{"compound": "potassium magnesium scandium sulfide (KMgScS3)", "space_group": "P21/m, no. 11", "method": "r2SCAN+rVV10", "hole effective mass at 4° from the normal to the bc plane [mₑ]": 0.77, "b-axis hole mass mh,b [mₑ]": 2.2, "hole effective mass at 4° from the c axis [mₑ]": 3.7}
{"compound": "C8H16Cl2N4O2", "space_group": "P21, no. 4", "method": "r2SCAN+rVV10", "energy separation between the two highest valence bands [eV]": 0.00}
{"compound": "Ca-Mg-Al compound CaMg2Al2", "space_group": "I4/mmm, no. 139", "method": "DFT-r2SCAN", "optical dielectric constant (real part, 633 nm)": -10, "ε2 at 633 nm": 15}
{"compound": "Ba2AmB6O12", "space_group": "R-3", "method": "r2SCAN shifted to the HSE06 gap", "n(0)": 1.74, "optical dielectric constant": 3.01, "n(589 nm)": 1.81, "birefringence Δn at long wavelengths": 0.072, "birefringence Δn at 589 nm": 0.056, "optical absorption edge at 1 μm⁻¹ (direct transitions only) [eV]": 2.36}